At the r2SCAN+rVV10 level, tetragonal Nb9AsO25 [P4/n, #85] (uniaxial strain ∥ [110]: -3%) shows a direction-averaged hole mass mh (harmonic mean) of 3.050 m₀, an E(ε) − E(0) of 8.424 meV atom⁻¹ and a stress along the uniaxial loading direction (positive for tension) of -6.606 GPa.

In experiments on unstrained CaO (NaCl type, Fm-3m), the smallest direct gap is 6.88 eV (single crystal, 2 K, direct gap at X point). At the PBEsol level, rock-salt CaO [Fm-3m] (-2.4% uniaxial strain along [110]) shows a theoretical minimum vertical band gap of 3.837 eV.

At the PET-OMat-S (machine-learned potential) level, NaLi2WO4 [I-42m] shows a C11 of 129.1 GPa, a C12 of 28.00 GPa, a C13 of 36.22 GPa, a C33 of 41.99 GPa and a C44 of 29.19 GPa.

At the MACE-MPA-0 (machine-learned potential) level, SmScP2 [R-3m] (remark: without LO-TO splitting) shows a maximum zone-center phonon frequency (no LO-TO splitting) of 309 1/cm.

At the PBEsol+D3 level, trigonal SnAl2MgO6 [P-3m1, #164] (at a pressure of 6 GPa) shows a cell volume per atom of 10.4 Å^3/atom.

When MnF3 (monoclinic, C2/c) is measured, the ordered moment is 4 μB (for Mn, 4.2 K). According to WC, monoclinic manganese(III) fluoride [C2/c, #15] (↑↑ spin arrangement) has a density of states N(E) averaged over approximately EF ± 0.4 eV of 0.145 states/eV per atom, a spin polarization ratio near the Fermi energy of 99.50 % and a largest local spin magnetic moment μ_spin of 3.489 Bohr magnetons.

At the r2SCAN level, K4Pb4As2SbP [Cm] shows a cell volume per atom of 34.1 Å^3/atom.

At the PET-OMat-S (machine-learned potential) level, KVS2O8 [C2/m] shows an incompressibility of 33 GPa.

According to r2SCAN, Ti2NbVSi4 [Pmmm] (-4.5% biaxial strain in the (010) plane, other dimensions held) has a density of states N(E) averaged over approximately EF ± 0.2 eV of 0.422 states/eV per atom, an E(ε) − E(0) of 92.76 meV atom⁻¹ and an average in-plane stress (tensile positive) of -25.61 GPa.

At the r2SCAN level, rhombohedral Nb3Si4C7 [R3m, #160] shows a density of 4.704 g cm⁻³, an average nearest-neighbour interatomic distance of 1.950 Å, a length of lattice vector a of 3.185 Å, a c of 57.29 Å and an average distance from the Nb site to its 4 nearest neighbors of 2.075 Å.

At the LDA level, orthorhombic AlCoRuTi [Pmmm, #47] shows a formation energy from the elements of -0.72 eV per atom.

According to HSE06, tetragonal CuMn4Hf5 [P4/mmm, #123] (remark: doubtful: the run may have ended in a false, metastable or unconverged electronic or spin state) has a formation energy from the elements of 0.21 eV per atom.

At the SCAN level, rhombohedral Ru3IrZr2 [R-3m, #166] ((0001) biaxial strain, ε∥ = +1.5%, ε⊥ = 0) (remark: doubtful: the average over energy may be far from the value at the Fermi level itself, and can even change the other way) shows a density of states N(E) averaged over approximately EF ± 0.2 eV of 1.119 states/eV per atom.

At the TASK level, tetragonal CuAgSr2S2F2 [P-4m2, #115] shows a median of the energy distribution of optical transitions of 7.660 eV.

At the PBEsol+SOC level, LaY3Ag2 [P4/mmm] (+3.6% uniaxial strain along [110]) shows a cell volume per atom of 26.7 Å^3/atom.

At the PBEsol level, tetragonal Mg2CdHf [P4/mmm, #123] shows a density of states N(E) averaged over approximately EF ± 0.2 eV of 0.672 states/eV per atom and a mean carrier speed at the Fermi energy of 4.482 10⁵ m/s.

At the mBEEF level, rhombohedral BaP2HfO6 [R-3, #148] shows a me* of 0.78 m₀.

At the PBEsol level, trigonal ordered YAs0.5Sb0.5 [P3m1, #156] (at a pressure of 6 GPa) shows a cell volume per atom of 24.7 Å^3/atom.

At the HSE06 level, tetragonal TaCs2OBr5 [I4mm, #107] (at a pressure of 1.5 GPa) shows a length of lattice vector a of 7.296 Å, a c of 10.91 Å, a density of 4.933 g cm⁻³, an average nearest-neighbour interatomic distance of 2.643 Å, a minimum first-shell distance around Ta of 1.733 Å and a longest center-to-vertex distance in the Ta coordination polyhedron of 1.733 Å.

At the revPBE0 level, InGaAl5P7 [R3m] shows a theoretical band gap Eg of 2.56 eV.

According to PBEsol, rhombohedral As4Te3 [R-3m, #166] has an incompressibility of 56 GPa.

At the PBEsol level, orthorhombic Cu3FeF7 [Cmmm, #65] (remark: doubtful: the cells may be in different spin or electronic states, so their differences needn't come from the stated change) shows a reflectance at 589 nm of 4.104 %, a real refractive index (589 nm) of 1.436, a k at 589 nm of 0.236, a real refractive index (193 nm) of 1.653 and a k at 193 nm of 0.532.

At the PBEsol level, tetragonal Ni2Pt2Co3Mn3 [P4mm, #99] shows a density of 11.98 g cm⁻³, an average nearest-neighbour interatomic distance of 2.457 Å, a length of lattice vector a of 2.799 Å, a c of 15.03 Å and an average distance from the Mn site to its 8 nearest neighbors of 2.415 Å.

At the HSE06 level, triclinic RuOsZr8 [P-1, #2] (uniaxial strain ∥ [001]: +1.6%) shows a density of states N(E) averaged over approximately EF ± 0.2 eV of 0.905 states/eV per atom, an E(ε) − E(0) of 3.498 meV atom⁻¹ and a stress along the uniaxial loading direction (positive for tension) of 3.012 GPa.